Task: estimate the r²SCAN+rVV10 result for H$_{\mathrm{i}}$ in Nb$_{18}$Sb$_{11}$Te$_{31}$ in P3m1.
Answer: binding energy of a single interstitial H atom -1.10 eV, relaxation volume Ω$_{rel}$ of an interstitial hydrogen atom 3.9 Å3 and change in total magnetization of the cell upon insertion of one H atom 0.00 μB